Calculated properties

1. In$_2$CaGe$_2$ [I4/mmm]: r²SCAN net magnetization 0.0 μB/atom
2. Li$_6$NBr$_3$ [Fm-3m]: r²SCAN net magnetization 0.0 μB/atom
3. Tc$_2$NiCdO$_6$ [R3]: r2SCAN+U net magnetization 0.2 μB/atom
4. GaFe$_3$Mn$_6$ [I4$_1$md]: r²SCAN net magnetization 1.4 μB/atom
5. Pb3CuO3Br2 [C2/m]: r²SCAN net magnetization 0.0 μB/atom
6. Ni$_2$O$_5$P [I4$_1$/amd]: r2SCAN+U net magnetization 0.4 μB/atom
7. Tl2Cu2SnSe4 [P42/mcm]: r2SCAN+rVV10 net magnetization 0.0 μB/atom
8. InAlF4 [P6222]: GGA-PBE net magnetization 0.0 μB/atom
9. Cd$_2$CN$_2$Cl$_2$ [C2/m]: r²SCAN net magnetization 0.0 μB/atom
10. CuSmS$_2$ [P2$_1$/c]: r2SCAN+rVV10 (remark: 4f moments left out) net magnetization 0.0 μB/atom
11. SrB2O4 [C2/c]: GGA-PBE net magnetization 0.0 μB/atom
12. ZnRhSm [Pnma]: r²SCAN (remark: 4f moments left out) net magnetization 0.0 μB/atom
13. MnSr$_3$S$_5$ [P6$_3$/m]: r²SCAN net magnetization 0.0 μB/atom
14. TaLiOF$_4$ [C2/m]: r2SCAN+rVV10 net magnetization 0.0 μB/atom
15. NaKF$_2$ [Pnma]: r²SCAN net magnetization 0.0 μB/atom
16. Co$_2$Fr$_5$O$_7$ [Fmm2]: r2SCAN+U net magnetization 0.0 μB/atom
17. anorpiment (As$_2$S$_3$): r2SCAN+D4 net magnetization 0.0 μB/atom
18. Bi$_2$Tl$_3$Rb$_2$Cs [Cmcm]: GGA-PBE net magnetization 0.0 μB/atom
19. Bi$_2$SrBa$_2$ [P-3m1]: r2SCAN+rVV10 net magnetization 0.0 μB/atom
20. Ba2AgTa3O10 [C2/m]: r2SCAN+rVV10 net magnetization 0.0 μB/atom
21. Y3Zr7Si8 [P1]: r²SCAN net magnetization 0.0 μB/atom
22. MgPb$_2$F$_6$ [P-31m]: r²SCAN net magnetization 0.0 μB/atom
23. LaNaTe$_2$ [R-3m]: r²SCAN net magnetization 0.0 μB/atom
24. Ga$_2$CaAs$_2$ [R-3m]: HSEsol net magnetization 0.0 μB/atom